With r²SCAN+D3(BJ), we obtain for As(Ga)× (site 1 of 5) in AlAs2Ga5Sb4 (Pmm2) (supercell size: 24 atoms, reference: pure elements) a formation energy of 1.85 eV.

With DFT (PBEsol), we obtain for Al(Ag)× in AgAlBaGe2 (I-4m2) (supercell size: 25 atoms, reference: pure elements) a formation energy of 0.18 eV.

With DFT (PBEsol), we obtain for V(Fe)× (next to 8 Fe) in Fe7Pt (Im-3m) (32-atom cell, Pt-rich growth conditions) a formation energy of 2.16 eV.

With HSE06 hybrid DFT, we obtain for Au(Sn)× in AgAuSn (F-43m) (supercell size: 24 atoms, reference: pure elements) (remark: doubtful: it includes the strain energy of another functional's geometry) a formation energy of 0.96 eV.

Calculations on a neutral Sr-on-Y antisite in SrYPb6 (Fm-3m) (32-atom cell, from the pure elements) with DFT (PBEsol) yield a formation energy of -0.28 eV.

Calculations on a neutral Pd vacancy in SrPdTe (P63/mmc) (24-atom cell, from the pure elements) with r2SCAN meta-GGA yield a formation energy of 0.00 eV.

With rev-vdW-DF2, we obtain for a neutral Mg vacancy (next to 4 Ca and 4 La) in Ca3Mg4La (P4/mmm) (32-atom cell, from the pure elements) (remark: doubtful: it includes the strain energy of another functional's geometry) a formation energy of 1.19 eV.

Calculations on V(Rh)× in RhRu5 (R32) (24-atom cell, Ru-rich growth conditions) with HSE06 hybrid DFT (remark: doubtful: it includes the strain energy of another functional's geometry) yield a formation energy of 3.23 eV.